| Crystal | Symmetry | Case | experimental value | Method | Remark | Result |
|---|---|---|---|---|---|---|
| tetragonal TaVC2(110) slab | P4/mmm | 8.7 Å thick layer | - | PBEsol | - | calculated band gap 0.00 eV |
| PbCdSeTe | R3m | (11-20) surface, 4.4 Å film | - | PBE | - | calculated band gap 2.01 eV |
| trigonal AlGaNAs(11-20) slab | P3m1 | 5.3 Å thick layer | - | PBE | - | electron affinity (EA) 4.37 eV |
| cubic AlRu2Mo(110) slab | Fm-3m | 6.4 Å thick layer | - | PBE | doubtful: it includes the strain energy of another functional's geometry | surface energy 2.15 J m-2 |
| In2GaAl2As5 | R3m | (11-20) surface, 6.2 Å film | - | PBEsol | - | ⟨dNN⟩ 2.500 angstrom; film thickness measured between the outermost atomic centers 4.890 angstrom; minimum interatomic distance 2.426 angstrom |
| hexagonal Pd2Ge | P-62m | - | density 10.69 g/cm³ (Fe2P type, X-ray density), a = 6.712, c = 3.408 Å (Fe2P type) | r2SCAN | - | ρ 10.48 g/cm^3; ⟨dNN⟩ 2.534 angstrom; unit-cell parameter a 6.690 angstrom; lattice parameter c 3.501 angstrom; avg. distance from Pd to its 10 NNs 2.763 angstrom |
| zinc-blende AlAs(110) slab | F-43m | 10.1 Å thick layer | AlAs (F-43m): electron affinity 3.5 eV (approximate value) | PBEsol | - | electron affinity (EA) 4.60 eV |
| ZrTiS3Se | P3m1 | Cl substituting for Se, 1 in 4 | - | LDA | doubtful | calculated maximum gap around the Fermi energy 0.303 eV |